cubic lanthanum aluminate (space group Pm-3m), biaxially strained by -1% in the (001) plane
functional: DFT (PBE)
strain energy: 2.717 meV atom⁻¹
half-trace of the in-plane stress tensor (compression negative): -3.806 GPa

Mo2S3Se (space group C2/m), +1.6% biaxial strain in the (100) plane, other dimensions held
functional: PET-MAD-S 1.6+D3(BJ) (machine-learned potential)
strain energy: 7.034 meV atom⁻¹
half-trace of the in-plane stress tensor (compression negative): 3.659 GPa

zincblende zinc sulfide, uniaxial strain ∥ [111]: +2%, transverse dimensions constant
functional: DFT (PBEsol)
strain energy: 3.074 meV atom⁻¹
uniaxial stress (+ tensile, − compressive): 2.794 GPa

HfSe2, sheet, -1% biaxial strain in its plane
functional: DFT (PBEsol)
strain energy: 2.649 meV atom⁻¹
average in-plane stress σ_2D (+ tensile, − compressive): -1.143 N/m

ordered Cd0.5Zn0.5Ga2O4 (space group F-43m), +3% [001] uniaxial strain
functional: DFT (r2SCAN)
strain energy: 3.490 meV atom⁻¹
uniaxial stress (+ tensile, − compressive): 3.475 GPa

CuAu-I ordered InGaAs2 (space group P-4m2), +0.75% biaxial strain in the (001) plane
functional: DFT (PBE)
strain energy: 0.706 meV atom⁻¹
half-trace of the in-plane stress tensor (compression negative): 0.609 GPa

Pd2Au2In3Sn (space group Amm2), +2.4% uniaxial strain along [001]
functional: DFT (PBEsol)
remark: doubtful
strain energy: 2.758 meV atom⁻¹

Fe2 O9 Se3 (space group P6_3/m), +3% [0001] uniaxial strain
functional: CHGNet 0.3.0 (machine-learned potential)
remark: not the ground state
strain energy: 2.963 meV atom⁻¹
uniaxial stress (+ tensile, − compressive): 1.944 GPa